Simulation summary

| formula | space group | functional | energy of formation [eV per atom] |
|---|---|---|---|
| ordered TiGa<sub>0.5</sub>Al<sub>0.5</sub> | No. 65 | DFT (PBE) | -0.45 |